Q: What does PBE0-D3(BJ)//ωB97X-D3(BJ) give for the gas-phase dissociative electron attachment e⁻ + MoCpH → MoH⁻ + Cp (remark: not checked against measurements; a ground state's spin is unsure)?
A: The 0 K thermochemical threshold energy is 2.59 eV.

Task: estimate the PBE0-D3(BJ)//ωB97X-D3(BJ) result for dissociative ionization of gas-phase InBr2I by electron impact to give InBrI⁺ + Br + 2e⁻ (remark: not checked against measurements).
Answer: 0 K thermochemical threshold energy 10.70 eV

Q: What does ωB97M-V//ωB97X-D3(BJ) give for the gas-phase dissociative electron attachment e⁻ + MgH(tBu) → MgH⁻ + tBu (remark: not checked against measurements)?
A: The 0 K thermochemical threshold energy is 1.25 eV.

Q: What does CCSD(T)//ωB97X-D3(BJ) give for the gas-phase dissociative ionization e⁻ + GeH3(NHMe) → GeH2(NHMe) + H⁺ + 2 e⁻ (remark: not checked against measurements)?
A: The 0 K thermochemical threshold energy is 17.05 eV.

Q: What does CCSD(T)//ωB97X-D3(BJ) give for dissociative ionization of gaseous Ge(SiH3)3 by electron impact to give Ge(SiH3)2 + SiH3⁺ + 2 e⁻ (remark: not checked against measurements)?
A: The 0 K thermochemical threshold energy is 10.46 eV.

Task: estimate the r²SCAN-D4//ωB97X-D3(BJ) result for the RuH(CO)2⁻ + H dissociation channel of electron attachment to an isolated RuH2(CO)2 molecule (remark: not checked against measurements).
Answer: 0 K thermochemical threshold energy 1.11 eV

Task: estimate the B2GP-PLYP-D3(BJ)//ωB97X-D3(BJ) result for gas-phase negative ion formation via e⁻ + SnCl3I → SnCl3 + I⁻ (remark: not checked against measurements).
Answer: 0 K thermochemical threshold energy -0.46 eV

Q: What does B2GP-PLYP-D3(BJ)//ωB97X-D3(BJ) give for the formation of the AlI2⁺/I⁻ ion pair in electron collisions with free AlI3 molecules (remark: not checked against measurements)?
A: The 0 K thermochemical threshold energy is 7.52 eV.